{"compound": "a-InGaZnO4 (cooling rate 270 K/ps)", "system": "Zn atom (bonded to 4 O; 3.90 Å from the defect) at interstitial H (charge +1; as a hydroxyl; nearest metals Ga at 2.5 Å, Zn at 2.5 Å, Ga at 2.7 Å, Ga at 3.4 Å and In at 3.4 Å)", "method": "DFT-r2SCAN", "remark": "not checked against measurements; a learned potential made the glass; without the cell's charged background, about 0.2 eV higher per unit of positive charge; with the core hole its sign may differ", "initial-state contribution to the Zn 1s binding energy shift from the average over Zn atoms in the defect-free film [eV]": 0.52, "change in the atom's initial-state Zn 1s binding energy on introducing the defect [eV]": -0.01}